Calculated properties

[DFT-r2SCAN] tetragonal Sr2Ca2Mg (I4/mmm): formation energy from the elements = -0.01 eV/atom
[r2SCAN+rVV10] monoclinic C8H9NO3 (P2_1): n-type DOS effective mass = 3.0 m₀, 300 K effective density of conduction-band states N_C = 1.3e+20 cm^-3, energy separation to the next conduction band = 0.12 eV, hole effective mass m_h* = 2.7 m₀, density of states effective mass of holes = 3.2 m₀, effective density of states in the valence band at room temperature = 1.4e+20 cm^-3
[DFT-r2SCAN] orthorhombic CdSiAsP (I2_12_12_1): formation energy from the elements = -0.24 eV/atom
[DFT-r2SCAN] YNi4In (Cmmm): occupation n_5p per In atom = 2.5, centre of gravity of the occupied In 5p states with respect to the Fermi energy = -3.42 eV
[DFT-r2SCAN] triclinic La3PdAg (P-1): theoretical band gap E_g = 0.00 eV
[r2SCAN+U] trigonal Cs3K2PuF9 (P-3m1): net magnetization = 0.27 μB/atom
[DFT-r2SCAN] rhombohedral hafnium tin carbide (Hf2SnC) (R3m): formation energy from the elements = -0.81 eV/atom
[DFT-r2SCAN] cubic La6Al2CO (Fm-3m): mean atoms-in-molecules (AIM) basin volume for La = 25.8 Å3, mean atoms-in-molecules (AIM) basin volume for Al = 42.6 Å3, mean atoms-in-molecules (AIM) basin volume for C = 16.9 Å3, mean atoms-in-molecules (AIM) basin volume for O = 13.1 Å3